{"compound": "H-covered Si(001)-(2×1) with rebonded SB step edges, apart from the reacting sites", "system": "reaction Ge2H6(g) → GeH3* + GeH3* (dissociative adsorption) at the two atoms of the upper terrace's last dimer (bare Si and bare Si), 4.73 nm² surface cell", "method": "r²SCAN+rVV10", "remark": "not checked against measurements", "adsorption energy before reaction (negative if bound) [eV]": -0.38, "E_rxn at the most stable site found (product vs. separated reactants) [eV]": -2.52}
{"compound": "OH-covered a-SiO2 with 4.1 OH nm⁻²", "system": "reaction O-H* + AlCl3 → O-AlCl2* + HCl (first ligand exchange), 1.45 nm² surface cell", "method": "RPBE//r²SCAN+rVV10", "remark": "not checked against measurements; one patch of a glass that a learned potential made", "adsorption energy before reaction (negative if bound) [eV]": -0.88, "net reaction energy including product desorption, from separated reactants to separated products [eV]": -0.30, "reaction energy at the most stable site found, from separated reactants to separated products [eV]": -0.68, "reaction energy ΔE, separated reactants → adsorbed products (before desorption) [eV]": -0.21, "energy of desorption of the gaseous product [eV]": -0.09}
{"compound": "Ge(111), with one Cl on each top Ge atom", "system": "etch step (*Ge)3GeCl + Cl2(g) → (*Ge)2GeCl2 + *GeCl (Cl2 breaking the Ge-Ge back bond), 1.25 nm² cell", "method": "RPBE//r²SCAN+rVV10", "remark": "not checked against measurements", "adsorption energy before reaction (negative if bound) [eV]": 0.10}
{"compound": "hydrogen-covered Si0.5Ge0.5 (001) surface with 2×1 periodicity, apart from the reaction site, with in-plane lattice constrained to silicon (ε = −2.0%)", "system": "reaction SiH2Cl2(g) → SiH2Cl* + Cl* (dissociative adsorption) at the two atoms of one dimer (bare Ge and bare Ge), 2.36 nm² surface cell", "method": "RPBE//r²SCAN+rVV10", "remark": "not checked against measurements; one random arrangement of the alloy", "adsorption energy before reaction (negative if bound) [eV]": 0.22, "reaction energy relative to the separated reactants [eV]": -0.71}